Simulation summary

Crystal, Space group, Case, Theory, Remark, Result
lanthanum zirconate, No. 12, "V_O defect, Wyckoff position 2c at (0, 0, 0.5)", r2SCAN with HSE06 band edges, -, "spectral width of the emission at T = 300 K (h⁺ capture, initial q = +1) 0.64 eV"
C8H8BF2LiN2O4, P21/m, "(100) surface, ending in F (out of C2F) over B, O2F, 2 C, 2 H, 2 O, 2 H, 2 H, 2 C, Li, 2 C (out of C2F) and C2H2, from the bulk band edges", r2SCAN+rVV10, -, VBM depth below vacuum 8.45 eV
orthorhombic chromium monoboride, -, "(010) surface plane, outermost layer Cr, subsurface B", r2SCAN meta-GGA, -, half the trace of the surface stress tensor (tensile positive) -0.3 N/m
CdSiN2, No. 33, "(010) surface plane, outermost layer N, subsurface CdSi, from the bulk band edges", r2SCAN meta-GGA, -, VBM depth below vacuum 5.76 eV
ZnCd2Se3, No. 44, Fe_Zn defect, r2SCAN+rVV10 with HSE06 band edges, -, FWHM at 300 K of the luminescence from electron capture by a centre of charge +1 0.25 eV
ordered Cd0.125Zn0.875Se, No. 216, "Fe_Zn defect, 24g (0.0, 0.25, 0.25), in the defect's most favourable growth limit", r2SCAN with HSE06 band edges, -, formation energy ΔEf with the Fermi level at the center of the bandgap 0.29 eV
h-boron nitride, No. 194, "As_N defect, in the growth environment that most promotes this defect", r2SCAN+rVV10 with HSE06 band edges, -, formation energy at the VBM for charge state +1 3.40 eV; formation energy at the VBM for charge state 0 4.19 eV; formation energy at the VBM for charge state -1 9.13 eV; formation energy at the VBM for charge state -2 14.66 eV
SbO5P, No. 15, "(001) surface plane, outermost layer a half-occupied layer of Sb, subsurface O, from the bulk band edges", HSE06 hybrid DFT, -, electron affinity χ 3.98 eV
alpha-aluminum oxide, -, (Zr_Al–Hf_Al) defect complex, HSE06 hybrid DFT, some electrons of Hf_Al–Zr_Al(-3) may be the host's own; some electrons of Hf_Al(-2) may be the host's own, "E_bind (Hf_Al^2- + Zr_Al^- ⇌ (Hf_Al-Zr_Al)^3-, positive means attraction) 1.81 eV"
filled skutterudite Fe4CeP12, No. 204, "V_P defect, in the growth environment that most promotes this defect", r2SCAN with HSE06 band edges, -, formation energy ΔEf with the Fermi level at the center of the bandgap 3.32 eV
MgMo2O5, Cmcm, "(100) surface, ending in half a plane of MgMo2O5 over MgMo2O5", r2SCAN+U, -, vertical relaxation of surface magnesium (negative towards the centre of the slab) -0.16 Å; vertical relaxation of surface molybdenum (negative towards the centre of the slab) -0.02 Å
CsSiP2O7F, No. 4, "Cl_O defect, crystallographic site 2a located at 0.3, 0.39, 0.41", r2SCAN with HSE06 band edges, further charges may be stable, "zero-phonon line (ZPL) for hole capture at q = -1 3.71 eV; Franck–Condon relaxation energy on hole trapping by the -1 charge state 1.68 eV; average phonon energy for hole capture in charge state -1 62 meV; classical barrier for nonradiative hole capture in charge state -1 0.61 eV; vertical emission energy for radiative hole capture by the -1 state 2.03 eV; spectral width of the emission at T = 300 K (h⁺ capture, initial q = -1) 0.83 eV"